Simulation summary

crystal & case & functional & remark & result \\
\hline
interstitial O atom in the vicinity of the a-HfO$_{2}$/a-InGaZnO$_{4}$ interface & 3.2 Å into the amorphous HfO2 from interface 2, bonded to 1 Hf + 1 O at charge +2, bonded to 1 Ga + 2 In + 1 Zn at charge -2 & HISS & one site in one model; a metastable level in HSE06; the defect moves or rebonds away from this site; its depth differs with its charge; the same calculation in HSE06 missed its lab check & transition level above valence band of amorphous InGaZnO4 (0/-1) 3.40 eV \\
interstitial O atom in the vicinity of the a-Al$_{2}$O$_{3}$/a-InGaZnO$_{4}$ interface & 1.5 Å into the amorphous InGaZnO4 from interface 2, bonded to 1 In + 2 O at charge +2, bonded to 1 Al + 1 Ga + 1 In + 1 Zn at charge -2 & r2SCAN & one site in one model; the glass itself may hold the carrier; includes a wider rearrangement of the stack; not converged with the cell's size; its depth differs with its charge; the same calculation in HSE06 missed its lab check & transition level above valence band of amorphous InGaZnO4 (+1/-2) 0.65 eV \\
zinc on the silicon site near the interface of a-SiO$_{2}$ on a-InGaZnO$_{4}$ & 5.3 Å into the amorphous SiO2 from interface 1, at a site bonded to 4 O & r2SCAN & one site in one model; one charge is only metastable; involves a charge at which the stack's own anions bond to each other; the same calculation in HSE06 missed its lab check & transition level above valence band of amorphous InGaZnO4 (0/-2) 1.55 eV \\